{"compound": "MoCl4* on CH3-precovered Mo(321), 7.2 CH3 nm⁻²", "system": "slab area 1.11 × 10⁻¹⁴ cm² per cell", "method": "rev-vdW-DF2", "remark": "the layer rearranges into a higher form than its reference, and a lower one may exist; an adsorbed state may be short-lived; the search may have missed a lower arrangement of the layer", "total net Bader charge summed over the adsorbate atoms [e]": -1.45, "work function shift upon adsorption [eV]": 1.04, "highest harmonic wavenumber of the adsorbate [cm-1]": 293}
{"compound": "fluorinated monoclinic ZrO2(-111), with 18.0 F per nm²", "system": "recoil ejection of F from the surface, kick along the outward normal to the F atom, which has 2 F-Zr bonds to the surface and lies 0.86 Å below the highest atom, 1.33 nm² cell at 0 K, one trajectory after a recoil of 8.146 eV", "method": "r2SCAN molecular dynamics", "PE gain (t = 6.07 fs) [eV]": 1.23, "PE gain (t = 12.95 fs) [eV]": 3.09, "PE gain (t = 19.68 fs) [eV]": 4.32, "PE gain (t = 29.31 fs) [eV]": 5.34, "PE gain (t = 40.81 fs) [eV]": 5.81, "PE gain (t = 53.88 fs) [eV]": 6.06}